* R-3m TlBiTe2(10-14) on F-43m BeTe(110): r²SCAN+rVV10 work of separation 0.25 J m⁻², shortest interatomic distance across the interface 2.56 Å, interface dipole Δ -0.28 eV
* TaSi$_2$ contact to Si(100), with segregated Al: DFT (r2SCAN) interfacial energy γ 1.54 J m⁻²
* cubic GaSb(111)A contacted by trigonal Ti$_6$O(0001): r²SCAN+rVV10 with HSE06 band edges (remark: this method failed a lab check: a barrier's change between two metals on one substrate) barrier height Φ$_{Bn}$ 0.25 eV, barrier height Φ$_{Bp}$ 0.37 eV
* YAg contact to α-Ga$_2$O$_3$(0001): DFT (r2SCAN) interfacial energy γ -5.08 J m⁻²
* chalcopyrite AgAlTe$_2$(110) on cubic InAs(110): r²SCAN+rVV10 (remark: not checked against measurements) valence band offset (AgAlTe$_2$ relative to InAs) -0.05 eV, conduction band offset (AgAlTe$_2$ relative to InAs) 1.50 eV
* tetragonal InGaAs$_2$(001) [zincblende (100)] grown on L-Mg$_2$NF(001): r²SCAN+rVV10 work of separation 1.21 J m⁻², shortest interatomic distance across the interface 1.98 Å, interface dipole Δ 1.72 eV
* RuAl(110) on HfO$_2$(101) (tetragonal zirconia type): r²SCAN+rVV10 (remark: this method failed a lab check: a work of adhesion's change between two substrates) work of separation 1.46 J m⁻², work of adhesion W$_{ad}$ (at most 2γ_metal) 1.46 J m⁻², Young's contact angle 117 degrees
* Mg$_3$La contact to ZnO(000$\bar{1}$): DFT (r2SCAN) interfacial energy γ -7.07 J m⁻²
* CsCl-type TbMg(110) grown on tetragonal InGaSb$_2$(100) [zincblende (110)]: r²SCAN+rVV10 shortest interatomic distance across the interface 2.76 Å, interface dipole Δ -0.72 eV
* NiSb contact to CdTe(001): DFT (r2SCAN) interfacial energy γ 0.71 J m⁻²
* orthorhombic WP$_2$(021) grown on tetragonal La$_2$Pd$_2$O$_5$(111): r²SCAN+rVV10 (remark: this method failed a lab check: work of separation) work of separation 2.28 J m⁻²
* W contact to CdS(0001): DFT (r2SCAN) interfacial energy γ 1.35 J m⁻²
* crystalline Ti$_3$TaN$_4$ on top of a-HfO$_2$, with 4.5 O/nm² at the interface: DFT (r2SCAN) (remark: a learned potential made the glass) vacuum work function of the electrode cleaved from the insulator 6.173 eV
* Cr contact to AlGaN$_2$(000$\bar{1}$): r²SCAN with HSE06 band edges (remark: this method failed its lab check) barrier height Φ$_{Bn}$ 1.51 eV, barrier height Φ$_{Bp}$ 2.67 eV
* cubic CaSe(100) grown on cubic RuSi(100): r²SCAN+rVV10 work of separation 1.09 J m⁻², shortest interatomic distance across the interface 2.64 Å, interface dipole Δ -1.04 eV
* hexagonal Hf(10$\bar{1}$0) grown on trirutile-type Bi$_2$MgO$_6$(100): r²SCAN+rVV10 (remark: this method failed a lab check: work of separation) work of separation 10.56 J m⁻²
* Tl(0001) on Mo-ended Mo2B(001) (CuAl2 structure): r²SCAN+rVV10 work of separation 2.11 J m⁻², work of adhesion W$_{ad}$ (at most 2γ_metal) 0.94 J m⁻², Young's contact angle 0 degrees, interface distance d$_{int}$ 2.50 Å
* Ho on Ga2AsSb(001): DFT (r2SCAN) interfacial energy γ -3.88 J m⁻²
* cubic Ni$_3$Ge(100) grown on trigonal Hf$_2$N$_2$S(01$\bar{1}$1): r²SCAN+rVV10 shortest interatomic distance across the interface 1.94 Å, interface dipole Δ 0.74 eV
* tetragonal Ga$_2$AsP(112) [zincblende (110)] on tetragonal InGaP$_2$(100) [zincblende (110)], lattice match 4: r²SCAN+rVV10 with HSE06 band edges (remark: not checked against measurements) valence band offset (Ga$_2$AsP relative to InGaP$_2$) 0.18 eV, conduction band offset (Ga$_2$AsP relative to InGaP$_2$) 0.16 eV
* Be(0001) on MoSi2(110) (molybdenum disilicide structure): r²SCAN+rVV10 work of separation 2.88 J m⁻², work of adhesion W$_{ad}$ (at most 2γ_metal) 2.88 J m⁻², interface distance d$_{int}$ 2.01 Å
* cubic TiCoSb(110) grown on orthorhombic ScAlN$_2$(010) [wurtzite (10-10)]: r²SCAN+rVV10 work of separation 1.97 J m⁻², shortest interatomic distance across the interface 1.94 Å, interface dipole Δ 2.00 eV
* Im-3m Na(100) on P4/nmm AcOCl(001): r²SCAN+rVV10 with HSE06 band edges (remark: this method failed a lab check: a barrier's change between two metals on one substrate) barrier height Φ$_{Bn}$ 0.43 eV, barrier height Φ$_{Bp}$ 5.26 eV
* MoTeSe/Mo$_{0.5}$W$_{0.5}$Te$_2$ heterobilayer: r²SCAN+rVV10 interlayer binding energy 17.54 meV Å⁻², vertical distance between the layers 3.673 Å, interface dipole Δ 0.117 eV
* hexagonal Cr$_2$AlC(0001) grown on trigonal NiTe$_2$(0001): r²SCAN+rVV10 work of separation 2.63 J m⁻², shortest interatomic distance across the interface 2.52 Å, work function difference (Cr$_2$AlC minus NiTe$_2$) 0.04 eV
* tetragonal InGaP$_2$(100) [zincblende (110)] on tetragonal CuGaSe$_2$(110): r²SCAN+rVV10 with dielectric-dependent hybrid r²SCAN band edges (remark: not checked against measurements) valence band offset (InGaP$_2$ relative to CuGaSe$_2$) -0.18 eV, conduction band offset (InGaP$_2$ relative to CuGaSe$_2$) 0.40 eV
* TiSi$_2$(010) [Fddd] grown on tetragonal ZnSnAs$_2$(110): r²SCAN+rVV10 shortest interatomic distance across the interface 2.33 Å, interface dipole Δ -0.04 eV
* Ta$_3$B$_4$ contact to 3C-SiC(100): r²SCAN with HSE06 band edges (remark: this method failed its lab check) barrier height Φ$_{Bn}$ 0.71 eV, barrier height Φ$_{Bp}$ 1.52 eV
* a-Nb$_2$O$_5$/1L MoS$_2$ insulator-semiconductor interface: r²SCAN with hybrid band edges (remark: a learned potential made the glass; this method failed its lab check) conduction band offset (Nb$_2$O$_5$ relative to MoS$_2$) 0.379 eV, valence band offset (MoS$_2$ relative to Nb$_2$O$_5$) 2.801 eV
* TaAl$_3$ contact to AlGaN$_2$(10$\bar{1}$0): r²SCAN with HSE06 band edges (remark: this method failed its lab check) barrier height Φ$_{Bn}$ 1.22 eV, barrier height Φ$_{Bp}$ 2.96 eV
* a-Y$_{0.7}$P$_{0.3}$O$_{1.1}$N$_{0.47}$/Si insulator-semiconductor interface: dielectric-dependent PBE0 (remark: a learned potential made the glass; this method failed its lab check) calculated energy gap of the insulator 5.288 eV
* CuPd(110) on IrO2(100) (rutile structure): r²SCAN+rVV10 work of separation 2.38 J m⁻², work of adhesion W$_{ad}$ (at most 2γ_metal) 2.38 J m⁻², Young's contact angle 77 degrees, interface distance d$_{int}$ 1.43 Å